crystal & system & method & remark & lowest eigenvalue of the saddle-point elastic dipole tensor relative to the orientation-averaged ground state (positive for lattice expansion) [eV] & intermediate principal component of the activation elastic dipole, saddle point minus orientation-averaged ground state (positive if it expands the crystal) [eV] & maximum eigenvalue of the elastic dipole difference P$_{saddle}$ − ⟨P$_{gs}$⟩, with ⟨ ⟩ the average over orientations (positive = expansive) [eV] \\
\hline
rock salt titanium nitride & migration of the Nb$_\text{Ti}$–V$_\text{Ti}$ pair, path: the lowest for long-range travel & RPBE & not checked against measurements & 1.9 & 5.1 & 28.1 \\